Simulation summary

## dissociation of adsorbed CH$_{3}$OH into adsorbed CH$_{2}$OH and H on CH$_{3}$-precovered Ru(0001) (5.9 CH$_{3}$ per nm²), in-plane cell area 1.02 nm²
rev-vdW-DF2 results
remark: this method missed its lab check on clean surfaces' barriers
activation barrier from the adsorbed reactant: 0.71 eV
reverse activation barrier from the separately adsorbed products: 0.98 eV
energy of the transition state less that on the clean surface, both relative to the gas: 0.35 eV

## decomposition step of surface-bound cyclic CCH(O)CH$_{2}$CH$_{2}$CCHCH$_{2}$CH$_{2}$ to cyclic CCH(O)CH$_{2}$CH$_{2}$CCHCHCH$_{2}$ plus adsorbed H on Rh(100)
optB88-vdW//rev-vdW-DF2 results
remark: the same calculation in rev-vdW-DF2 missed its lab check; the path may rise further; only an estimate, as no saddle converged
activation barrier from the adsorbed reactant: 0.31 eV

## conversion of adsorbed Ir(acac)(CO)$_{2}$ into Ir(CH$_{3}$C(O)CC(CH$_{3}$)O)(CO)$_{2}$* and H* on Ir(111) pre-covered with 3.7 NH species nm⁻², 1.61 nm² cell, acac: acetylacetonate
optB88-vdW//rev-vdW-DF2 results
remark: the same calculation in rev-vdW-DF2 missed its lab check on clean surfaces' barriers; the layer has a lower arrangement that the search missed; the barrier may be far too high, as the path may not begin at the reactant's lowest pose; the search may have missed a lower arrangement of the layer
activation barrier from the adsorbed reactant: 1.26 eV
energy of the transition state relative to the gas-phase reactant: -1.41 eV
energy of the transition state less that on the clean surface, both relative to the gas: 0.36 eV